Simulation summary

initially unpassivated ruthenium (10-10) surface with hydrogen adsorbed to an areal density of 4.4 atoms/nm², surface unit cell of 0.92 nm²
functional: r²SCAN+rVV10
remark: from a provisional projection; its electronic state is in doubt; r2SCAN+rVV10's magnetism here may be an artefact
mean H-Ru ICOHP for added H bonded to 2 Ru: -2.16 eV
average covalent bond order ICOBI between H and Ru for newly added H bonded to 2 Ru: 0.34